DFT results

When ZnRhTe in F-43m (-2.4% biaxial strain in the (110) plane) is calculated with PBEsol, the mean density of states in a window of roughly ±0.2 eV centred on EF is 0.450 states/eV per atom, the Fermi-surface average of vF is 6.197 10⁵ m/s, the E_strain is 9.364 meV atom⁻¹ and the mean biaxial stress (tension positive) is -3.297 GPa.
When Ag₂Zn₃Tl₃ in R32, no. 155 is calculated with r²SCAN, the mean density of states in a window of roughly ±0.2 eV centred on EF is 0.352 states/eV per atom.
When Cd5Li4 in I4/mmm (on the lattice of Au5Li4) is calculated with r²SCAN (remark: doubtful), the mean density of states in a window of roughly ±0.2 eV centred on EF is 0.270 states/eV per atom.
When WCoNi2Al4 in P4/mmm is calculated with LAK, the mean density of states in a window of roughly ±0.2 eV centred on EF is 0.331 states/eV per atom, the near-EF spin polarization is 2.46 % and the maximum site-projected spin moment is 1.581 μB.
When Ti4MoCN2 in P-6m2 is calculated with PBEsol, the mean density of states in a window of roughly ±0.2 eV centred on EF is 0.555 states/eV per atom.
We ran HSEsol on MgSc₂Ir in P4/mmm, no. 123 and found that its mean density of states in a window of roughly ±0.2 eV centred on EF is 0.345 states/eV per atom and its Fermi-surface average of vF is 6.756 10⁵ m/s.
We ran r²SCAN on CaTl₂Bi₂ in P6₃/mmc, no. 194 and found that its mean density of states in a window of roughly ±0.2 eV centred on EF is 0.235 states/eV per atom, its polycrystalline shear modulus in the Voigt-Reuss-Hill approximation is 11.57 GPa, its E_VRH is 30.63 GPa, its single-crystal elastic constant C11 is 46.75 GPa, its single-crystal elastic constant C12 is 19.92 GPa and its single-crystal elastic constant C13 is 20.65 GPa.
When LaW₂SiGeC in P4mm, no. 99 is calculated with PBEsol, the mean density of states in a window of roughly ±0.2 eV centred on EF is 0.418 states/eV per atom, the polycrystalline shear modulus in the Voigt-Reuss-Hill approximation is 114.8 GPa, the E_VRH is 285.5 GPa, the single-crystal elastic constant C11 is 428.2 GPa, the single-crystal elastic constant C12 is 80.24 GPa and the single-crystal elastic constant C13 is 94.33 GPa.
When ScAuAl in P-62m is calculated with r²SCAN+SOC, the mean density of states in a window of roughly ±0.2 eV centred on EF is 0.290 states/eV per atom.
We ran r²SCAN+SOC on ordered Zr₁.₅Ti₀.₅NbGe₂ in Amm2, no. 38 (under +2.25% shear between [001] and [010]) and found that its mean density of states in a window of roughly ±0.2 eV centred on EF is 0.446 states/eV per atom.
We ran LDA on Ca₂In in Cmcm, no. 63 (P = 1.5 GPa) (remark: doubtful) and found that its mean density of states in a window of roughly ±0.2 eV centred on EF is 0.767 states/eV per atom.
We ran MS-PBEl on Co₅Al in P6̄2m, no. 189 ((0001) plane strained biaxially by -1%) and found that its mean density of states in a window of roughly ±0.2 eV centred on EF is 0.829 states/eV per atom, its near-EF spin polarization is -55.13 % and its maximum site-projected spin moment is 1.647 μB.
We ran WC on FeCo₄Pt in P6/mmm, no. 191 and found that its mean density of states in a window of roughly ±0.2 eV centred on EF is 0.827 states/eV per atom, its near-EF spin polarization is -66.30 % and its maximum site-projected spin moment is 2.607 μB.
We ran r²SCAN on Ni2Co7 in Immm (-1% biaxial strain in the (100) plane) and found that its mean density of states in a window of roughly ±0.2 eV centred on EF is 0.812 states/eV per atom, its near-EF spin polarization is -68.62 %, its maximum site-projected spin moment is 1.958 μB, its E_strain is 3.008 meV atom⁻¹ and its mean biaxial stress (tension positive) is -4.619 GPa.
We ran HSE12 on Fe₂Si (diiron silicide) in P3̄m1, no. 164 (+0.8% axial strain in the [0001] direction) and found that its mean density of states in a window of roughly ±0.2 eV centred on EF is 0.288 states/eV per atom, its near-EF spin polarization is -28.29 % and its maximum site-projected spin moment is 3.057 μB.
We ran PBEsol on IrPt₄Ni₃ in I4/mmm, no. 139 and found that its mean density of states in a window of roughly ±0.2 eV centred on EF is 1.598 states/eV per atom, its near-EF spin polarization is -32.93 %, its polycrystalline shear modulus in the Voigt-Reuss-Hill approximation is 112.3 GPa, its E_VRH is 295.8 GPa, its single-crystal elastic constant C11 is 382.6 GPa and its single-crystal elastic constant C12 is 227.8 GPa.